Simulation summary

At the r²SCAN level, a (11-20) slab of millerite (NiS) (slab thickness = 18.8 Å) (remark: doubtful: it includes the strain energy of another functional's geometry) shows a surface energy of 0.67 J/m².
At the PBEsol level, the (100) surface of FeSnAs (space group Pmn21) (7.5 Å film) (remark: doubtful) shows a surface energy of 1.25 J/m².
At the rSCAN level, the (110) surface of BN (space group F-43m) (12.7 Å film) (remark: doubtful: it includes the strain energy of another functional's geometry) shows a surface energy of 3.01 J/m².
At the PBE level, the (11-20) surface of PdInSn (space group P3m1) (5.1 Å film) shows a surface energy of 0.62 J/m².
At the PBE level, a (10-10) slab of ordered Zr₀.₅Ti₀.₅N (space group R-3m) (slab thickness = 3.6 Å) shows a surface energy of 2.48 J/m².
At the PW91 level, a (11-20) slab of WC-type NNb (space group P-6m2) (slab thickness = 7.4 Å) (remark: doubtful: it includes the strain energy of another functional's geometry) shows a surface energy of 2.85 J/m².
At the PBEsol level, a (10-10) slab of Na₂Pt (space group P6₃/mmc) (slab thickness = 4.2 Å) (remark: doubtful) shows a surface energy of 0.41 J/m².
At the PBE+D3 level, a (110) slab of B2 AuMg (space group Pm-3m) (slab thickness = 11.5 Å) (remark: doubtful: it includes the strain energy of another functional's geometry) shows a surface energy of 1.40 J/m².
At the PET-OMAD-S+D3(BJ) (machine-learned potential) level, the (110) surface of CuP2 (space group P21/c) (10.6 Å film) shows a surface energy of 1.23 J/m².
According to r²SCAN, a (001) slab of NbSi₆Ta₂ (space group C222) (slab thickness = 6.6 Å) has a surface energy of 2.52 J/m².
According to MACE-MPA-0 (machine-learned potential), a (100) slab of O₂Ti(B) (space group C2/m) (slab thickness = 17.5 Å) has a surface energy of 0.70 J/m². As measured, TiO2 (rutile, P42/mnm) has a mean surface energy of 2.2 J/m² (anhydrous surface).
According to PBEsol, the (010) surface of Ta2O5 (space group Cmmm) (13.0 Å film) has a surface energy of 0.76 J/m².
According to WC, a (0001) slab of NiPt₂ (space group P-3m1) (slab thickness = 6.5 Å) (remark: doubtful: it includes the strain energy of another functional's geometry) has a surface energy of 1.59 J/m².
According to r²SCAN, the (100) surface of Mg5Se2Te3 (space group C2/m) (9.2 Å film) has a surface energy of 0.35 J/m².
According to r²SCAN, a (11-20) slab of ordered Ga₀.₆Al₀.₄As (space group R3m) (slab thickness = 8.0 Å) (remark: doubtful: it includes the strain energy of another functional's geometry) has a surface energy of 0.76 J/m².
According to PBE, a (100) slab of ordered Mo₀.₅W₀.₅Si₂ (space group P4/nmm) (slab thickness = 8.1 Å) has a surface energy of 2.63 J/m².
According to LDA, the (11-20) surface of NiPt (space group R-3m) (6.7 Å film) has a surface energy of 2.55 J/m².
At the r²SCAN level, a (110) slab of bcc Ta (slab thickness = 9.4 Å) (remark: doubtful: it includes the strain energy of another functional's geometry) shows a surface energy of 2.52 J/m². In experiments on Ta (bcc, Im-3m), the mean surface energy is 2.8 J/m².
At the r²SCAN level, the (11-20) surface of Ga2NP (space group P3m1) (7.0 Å film) (remark: doubtful: it includes the strain energy of another functional's geometry) shows a surface energy of 0.43 J/m².
According to WC, a (100) slab of BiNaY (space group I4/mmm) (slab thickness = 9.0 Å) (remark: doubtful: it includes the strain energy of another functional's geometry) has a surface energy of 0.87 J/m².
According to LDA, a (100) slab of alpha-PbO2-type GeO₂ (slab thickness = 6.5 Å) (remark: doubtful: it includes the strain energy of another functional's geometry) has a surface energy of 1.81 J/m².
According to PBEsol, a (010) slab of LiO₃Ta (space group Cmcm) (slab thickness = 3.8 Å) has a surface energy of 3.21 J/m².
According to PET-OMAD-S (machine-learned potential), a (100) slab of ordered PbSe₀.₆Te₀.₄ (space group C2/m) (slab thickness = 6.4 Å) has a surface energy of 0.49 J/m².
At the PBE level, the (010) surface of MnP-type PtGe (space group Pnma) (3.7 Å film) (remark: doubtful: it includes the strain energy of another functional's geometry) shows a surface energy of 0.65 J/m².
According to WC, the (111) surface of Au (space group Fm-3m) (11.8 Å film) (remark: doubtful: it includes the strain energy of another functional's geometry) has a surface energy of 0.93 J/m². In experiments on Au (fcc, Fm-3m), the mean surface energy is 1.4 J/m².
According to MACE-MPA-0 (machine-learned potential), a (100) slab of PdPtSi (space group I-4m2) (slab thickness = 10.1 Å) (remark: doubtful) has a surface energy of 1.29 J/m².
At the PW91 level, the (110) surface of δ′-Ti2N (space group I41/amd) (10.2 Å film) (remark: doubtful: it includes the strain energy of another functional's geometry) shows a surface energy of 2.89 J/m².
At the PBEsol level, the (010) surface of Rb2S (space group Pnma) (10.1 Å film) shows a surface energy of 0.24 J/m².
According to PBEsol, the (11-20) surface of delafossite PdCoO2 (space group R-3m) (8.6 Å film) (remark: doubtful: it includes the strain energy of another functional's geometry) has a surface energy of 1.80 J/m².
According to PET-MAD-S 1.6 (machine-learned potential), the (100) surface of ScNbB2 (space group Pmn21) (9.5 Å film) has a surface energy of 2.88 J/m².
At the PBE level, a (100) slab of AlSi₂Y₂ (space group Immm) (slab thickness = 12.2 Å) shows a surface energy of 1.40 J/m².
At the LDA level, the (001) surface of NiSb2 (space group Pnnm) (9.7 Å film) shows a surface energy of 1.26 J/m².